According to ωB97X-D3(BJ), gaseous Se(NH2)2⁺ (doublet, cation of: diamidoselenium) has a smallest selenium–nitrogen internuclear separation (central atom to ligand) of 1.754 Å, a longest Se(center)–N(ligand) distance of 1.784 Å and a bond angle ∠(N–Se–N) of 96 degrees.